Computed values

one N2 molecule on free-standing pristine monolayer InSe, at the transition state for passing through; r2SCAN+rVV10 (remark: bonds of the sheet break open); maximum displacement magnitude u_max among sheet atoms 1.72 angstrom; energy cost of deforming the sheet 2.58 eV; total magnetization 0.00 μB